Simulation summary

Crystal  Space group  Case  Theory  Result
Sr2HfTiSe6  P4mm  -  r2SCAN  density of electronic states g(E) within roughly 0.2 eV on either side of the Fermi level 0.141 states/eV per atom
MgLa2CrO6  R-3  -0.8% isotropic strain within the (0001) plane  PBEsol  density of electronic states g(E) within roughly 0.2 eV on either side of the Fermi level 0.517 states/eV per atom; spin polarisation of the electronic states near the Fermi level 100 %; highest spin moment of any atom 1.853 μB; strain-induced change in total energy 1.672 meV atom⁻¹; average in-plane stress (σ_xx + σ_yy)/2 (tensile > 0) -2.692 GPa
Ta6TiRu  I4/mmm  -  PBEsol  density of electronic states g(E) within roughly 0.2 eV on either side of the Fermi level 1.023 states/eV per atom
SrNiGe3  I4mm  -  r2SCAN+rVV10  density of electronic states g(E) within roughly 0.2 eV on either side of the Fermi level 0.338 states/eV per atom